the reaction RuH(PF2)2(PF3)2* → RuH(PF2)2(PF3)* + PF3* on Ru(0001) was studied in rev-vdW-DF2 (remark: this method missed its lab check; a bond is so stretched that an adsorbate may be little more than its pieces; the barrier may be far too high, as the path may not begin at the reactant's lowest pose; the path may not begin at the reactant's pose), where its activation barrier from the adsorbed reactant equals 0.47 eV.

the decomposition of surface-bound HCOOH to surface-bound HCOO and H on Mo(110) with 8.9 coadsorbed Cl atoms per nm² (A = 1.12 nm²) was studied in rev-vdW-DF2 (remark: this method missed its lab check on clean surfaces' barriers; the layer rearranges into a higher form than its reference, and a lower one may exist), where its activation barrier from the adsorbed reactant equals 0.50 eV and its reverse activation barrier from the separately adsorbed products equals 0.76 eV.